## IrNb2B2 in #65
PBEsol results
B0: 294 GPa

## WN(0001) (P-6m2)/CdF2(111) (Fm-3m) interface
r²SCAN+rVV10 results
remark: this method failed a lab check: work of separation
work of separation: 1.63 J m⁻²

## ScGe(001) (Cmcm)/MgO(100) (Fm-3m)
r²SCAN+rVV10 with HSE06 band edges results
remark: this method failed a lab check: a barrier's change between two metals on one substrate
n-SBH: 2.56 eV
p-SBH: 4.13 eV

## LiCl(100) (Fm-3m)/PtS2(0001) (P-3m1) interface
r²SCAN+rVV10 results
work of separation: 0.227 J m⁻²
closest atomic contact across the interface: 3.19 Å
dipole-induced potential shift at the interface: -0.124 eV

## GaN/Al0.5625Ga0.4375N on AlN(0001)
HSE06 + SOC results
remark: this method failed a lab check: barrier for holes
valence band discontinuity ΔEv (positive if higher in the first layer): 0.525 eV

## Fm-3m MgO(100) on F-43m BeTe(110)
r²SCAN+rVV10 results
work of separation: 0.253 J m⁻²
closest atomic contact across the interface: 3.22 Å
dipole-induced potential shift at the interface: 0.0944 eV

## Fm-3m LiI(100) on I4/mcm SrS2(001)
r²SCAN+rVV10 with HSE06 band edges results
valence band discontinuity ΔEv (positive if higher in the film): 0.445 eV
conduction band discontinuity ΔEc (positive if higher in the film): 3.03 eV

## HgCdO2(11-1) (C2/m)/Ca2V2O7(100) (P-1) interface, coincidence cell 2
r²SCAN+rVV10 results
work of separation: 0.790 J m⁻²
closest atomic contact across the interface: 2.29 Å
dipole-induced potential shift at the interface: 0.191 eV

## KF(100) (Fm-3m)/SrZnF4(001) (I41/a) interface
r²SCAN+rVV10 results
work of separation: 0.575 J m⁻²
closest atomic contact across the interface: 2.50 Å
dipole-induced potential shift at the interface: -1.86 eV

## Ta2BiY2LaO12 in #13
r2SCAN results
mass density: 7.61 g/cm³
energy above the convex hull of competing phases: 26 meV per atom
cohesive energy per atom: 6.66 eV/atom

## YGe3(001) (Cmcm)/BeS(111)A (F-43m) interface, coincidence cell 3
r²SCAN+rVV10 results
closest atomic contact across the interface: 2.31 Å

## BeSe(110) (F-43m)/OsP2(010) (Pnnm) stack
r²SCAN+rVV10 with HSE06 band edges results
valence band discontinuity ΔEv (positive if higher in the film): 0.0117 eV
conduction band discontinuity ΔEc (positive if higher in the film): 1.97 eV